Task: estimate the PBEsol result for Sc substituting for Ba in BaNiO3 (P63mc) (1 in 6) (remark: doubtful: the result may have an error that comes from the set-up or the analysis).
Answer: mean dopant–neighbour distance over the 18 closest atoms 3.068 Å